Within HSE06+D3(BJ), Pt2PdSe6 [P-31m] (+0.75% shear strain between [11-20] and [1-100]) is found to have a computed band gap of 0.0 eV.
Y2Cd3Si2 [C2/m] was studied in PET-OMat-S (machine-learned potential), where its volume equals 22 Å³/atom.
Ti3Sn2N5 [C2/m] (-1% biaxial strain in the (010) plane) was studied in DFT (PBEsol), where its volume equals 12 Å³/atom.
Ba2Sr2TiGeS8 [Pm] was studied in hybrid DFT (HSE06), where its computed smallest direct gap equals 3.320 eV.
Within hybrid DFT (HSE06), SiN2 [Pa-3] (+1.2% biaxial strain in the (001) plane) is found to have a density of 4.233 g/cm³, a mean distance to the nearest neighbour of 1.600 Å, a shortest distance from N to its first shell of neighbours of 1.460 Å, a longest distance from N to its first shell of neighbours of 1.460 Å and a strain normal to the (001) plane of -0.427 %.
Within MACE-MPA-0 (machine-learned potential), Cr2Ru [P-3m1] is found to have an elastic constant C44 of 77.85 GPa, a Poisson's ratio (Hill average) of 0.314, a longitudinal speed of sound in a polycrystal of 5.945 km/s, a transverse speed of sound in a polycrystal of 3.099 km/s and an elastic Debye temperature of 441.9 K.
Ba3MgRh2O8 [P-3m1] was studied in MACE-MPA-0 (machine-learned potential), where its lowest optical phonon at the zone centre (negative if imaginary) equals -163.7 cm⁻¹.
Within DFT (PBEsol), CsH3Zn2S2O10 [C2/m] is found to have a bulk modulus of 26 GPa.
Within hybrid DFT (HSE06), Fe6NO [R-3] is found to have a magnetic moment of 2.4 μB/atom.
Ag8Cd [I4/mmm] was studied in MACE-MPA-0 (machine-learned potential), where its shear modulus (Hill average) equals 24.48 GPa, its Young's modulus (Hill average) equals 66.50 GPa, its elastic constant C11 equals 121.7 GPa, its elastic constant C12 equals 42.67 GPa, its elastic constant C13 equals 69.95 GPa and its elastic constant C33 equals 94.23 GPa.
Within PET-OMat-S (machine-learned potential), SrCaCu2Al6 [Amm2] is found to have a bulk modulus of 62 GPa.
SrY2S3 [P-3m1] (started as P-3m1 (form 1)) was studied in hybrid DFT (HSE06), where its density of states within about 0.4 eV of the Fermi level equals 0.291 states/eV per atom.
Within LDA+U, Rb2UBr6 [Fm-3m] (remark: doubtful) is found to have a computed band gap of 0.0 eV.
Within DFT (PBEsol), FeRu2Co2Pt4 [Cm] is found to have a formation energy of 0.0 eV/atom.
NaLi2InF6 [R3] was studied in DFT (PBEsol), where its volume equals 12 Å³/atom.
LuFeGe2 [Cmcm] (-1.5% biaxial strain in the (001) plane) was studied in DFT (PBEsol), where its density of states within about 0.2 eV of the Fermi level equals 0.804 states/eV per atom, its energy relative to the unstrained cell equals 2.154 meV/atom and its mean in-plane stress, positive in tension equals -1.531 GPa.
Ag2SnGeSi2P6 [P1] (P1 order with 57% unlike pairs) was studied in hybrid DFT (HSE06), where its computed band gap equals 0.4 eV.
Within DFT (r2SCAN), Ga5Al3Sb6As2 [Cm] is found to have a density of 4.959 g/cm³, a mean distance to the nearest neighbour of 2.583 Å, a lattice constant a of 14.12 Å, a lattice constant b of 4.274 Å, a lattice constant c of 14.77 Å and a β of the conventional cell of 100.2 °.
SrCoZnGa2 [P4/mmm] was studied in revTPSS, where its formation energy equals -0.3 eV/atom.
C9H7N3OSe [P-1] was studied in HSE06+D3, where its density equals 1.825 g/cm³, its mean distance to the nearest neighbour equals 1.185 Å, its lattice constant a equals 6.615 Å, its lattice constant b equals 8.335 Å, its lattice constant c equals 9.245 Å and its mean distance from the Se site to its 2 nearest neighbours equals 1.899 Å.
Ag4InGa [Cmcm] was studied in DFT (r2SCAN), where its density of states within about 0.4 eV of the Fermi level equals 0.227 states/eV per atom.
Sc5Hf3N8 [R-3m] was studied in N12 (remark: doubtful: it includes the strain energy of another functional's geometry), where its formation energy equals -1.8 eV/atom.
Within DFT (LDA), sodium oxide [Fd-3m] is found to have a computed band gap of 1.2 eV.
MnPt6In [P4/mmm] was studied in SCAN, where its reflectance at 589 nm equals 59.87 %, its refractive index at 589 nm equals 3.637, its extinction coefficient at 589 nm equals 3.841, its refractive index at 193 nm equals 1.669 and its extinction coefficient at 193 nm equals 1.626.